DFT results

With r2SCAN, we obtain for the (110) surface of Zr6Ni16Si7 (Fm-3m) a H2O adsorption energy (r2SCAN) of -1.15 eV, a NH3 adsorption energy (r2SCAN) of -1.38 eV and an adsorption energy of H2O relative to that of NH3 at the r²SCAN level of 0.236 eV.
Calculations on BiSb2Te3 (P-3m1) with r2SCAN yield a theoretical density of 6.72 g/cm³, a crystal binding energy relative to isolated atoms of 2.47 eV/atom and a total density of states (TDOS) at EF of 0.022 per eV per atom.
With optB86b-vdW, we obtain for Ta2Mo3 (I4/mmm) a net spin moment of 0.00 Bohr magnetons per atom.
Calculations on LiBa2ScO4 (P4/mmm) with r2SCAN yield a net spin moment of 0.00 Bohr magnetons per atom.
With r2SCAN, we obtain for AgCuZnSnTe4 (I-4) a theoretical density of 5.92 g/cm³, an energy above the convex hull of competing phases of 5 meV atom⁻¹ and a crystal binding energy relative to isolated atoms of 2.83 eV/atom.
Calculations on Y2Ir3Si4 (Cmce) with r2SCAN yield a volume per atom of 16.2 Å³ per atom.
Calculations on Ho2Hf2O7 (Fd-3m) with r2SCAN yield a theoretical density of 9.40 g/cm³ and an energy above the convex hull of competing phases of 48 meV atom⁻¹.
Calculations on the Ta5Ni8 (01-18) surface (R-3m) (non-spin-polarized) with r2SCAN yield an electron work function of 4.25 eV.
Calculations on the (210) surface of Ti3Cd3O (Fd-3m) with r²SCAN+rVV10 yield a surface energy γ of 1.32 J/m2.
With r2SCAN, we obtain for NaBrO2 (P21/c) a volume per atom of 16.8 Å³ per atom.
With PBEsol, we obtain for the Nb5V2 (001) surface (I4/mmm) a surface energy γ of 2.59 J/m2.
With RPBE, we obtain for the Ca5Pd6Ge6 (111) surface (Im-3m) a CO adsorption energy (RPBE) of -1.06 eV.
With BEEF-vdW, we obtain for CoHf2N2 (I4/mmm) (compare: mixture) a DFT formation energy E_form (BEEF-vdW) of -1.317 eV/atom, a BEEF-vdW ensemble standard deviation of the formation energy of 0.182 eV/atom, a spread in the energy relative to the mixture of competing phases of 13 meV atom⁻¹ and an ensemble probability of stability against decomposition into its competing phases of 86 %.
Calculations on Ni_Al in InAl3As4 (P-43m) with the study of a defect (r²SCAN, against HSE06's band edges) yield a formation energy of the defect with the Fermi level at mid-gap, under growth conditions that favour it of 1.33 eV.
With r²SCAN+rVV10, we obtain for the CsBiCdTe3 (010) surface (Cmcm) an EA (semi-local DFT) of 2.15 eV and an ionisation potential from a semi-local functional of 3.18 eV.
With HSE06, we obtain for Lu2GeO5 (C2/c) a calculated band gap of 5.49 eV.
Calculations on monazite-type ThSiO4 with r2SCAN (remark: without LO-TO splitting) yield an ω_max(Γ) of 989 cm^-1.
With HSE06 with spin-orbit coupling, we obtain for Cu2ZnSiS4 (Pmn21) a calculated band gap of 2.67 eV. As measured, it has a band gap of 3.04 eV (orthorhombic, wurtzite-derived).
Calculations on V_O× in BaSrO2 (R-3m) with r2SCAN yield a net magnetic moment of the vacancy supercell relative to the pristine supercell of 1 μB.
With PBEsol, we obtain for the Sc5Si3 (10-12) surface (P63/mcm) a surface energy γ of 1.51 J/m2.
Calculations on Cu3As (Pmmn) with r2SCAN yield a theoretical density of 8.60 g/cm³, an energy above the convex hull of competing phases of 61 meV atom⁻¹, a crystal binding energy relative to isolated atoms of 3.58 eV/atom and a total density of states (TDOS) at EF of 0.19 per eV per atom. In the lab, Cu3As (hexagonal) shows a density of 8 g/cm³.
Calculations on TiMnGe (P-62m) with r2SCAN yield a maximum local magnetic moment of 3.38 μB, a magnetisation μ0M of 0.66 T, an unsigned degree of spin polarisation at EF of 21 % and an energy advantage of parallel spin alignment over the best alternative arrangement of 119 meV per magnetic atom.
Calculations on 1T-Gd2CCl2 (P-3m1) with r²SCAN+rVV10 (remark: the magnetic order is undecided) yield a maximum local magnetic moment of 6.96 μB, a magnetisation μ0M of 0.00 T and an energy advantage of parallel spin alignment over the best alternative arrangement of 0.0 meV per magnetic atom.
Calculations on the Hf2CoCuSn2 (01-13) surface (P3m1) (non-spin-polarized) with r2SCAN yield a surface energy γ of 1.76 J/m2.
Calculations on AsS2 (C2) with the RPA on parting layers (on PBEsol's orbitals, with optB86b-vdW's spacing and relaxation) yield an ACFDT-RPA exfoliation energy E_exf of 17.2 meV Å⁻².
Calculations on La3CuSnS7 (P63) with r2SCAN yield a formation energy per atom of -1.80 eV/atom.
Calculations on NiAs-type TiSe with r2SCAN yield a formation energy per atom of -1.25 eV/atom. In experiments on TiSe (phase not stated), the formation enthalpy is -222 kJ/mol (298.15 K, provisional value, uncertainty 42 kJ/mol, phase homogeneity range uncertain, calorimetry).
With HSE06, we obtain for PrAlTeO6 (P-31c) (remark: 4f levels left out) a calculated minimum direct band gap of 5.72 eV and a calculated band gap with SOC of 5.59 eV.
Calculations on Ba5Zn2 (C2/c) with r²SCAN+rVV10 yield a net spin moment of 0.00 Bohr magnetons per atom.
With r2SCAN, we obtain for the Sr7Au5 (10-1) surface (C2/m) an electron work function of 2.52 eV.
With the study of a defect (r²SCAN+rVV10, against HSE06's band edges), we obtain for Bi_Se in CdAlAsSe (R3m) a formation energy of the defect with the Fermi level at mid-gap, under growth conditions that favour it of 1.79 eV.
Calculations on Al2SnTe (I-42d) with r²SCAN+rVV10 yield a volume per atom of 30.0 Å³ per atom.